Computed values

[r2SCAN+rVV10] Sn₂(PO₄)F (space group P1̄), NM calculation: volume per atom = 15.9 A^3/atom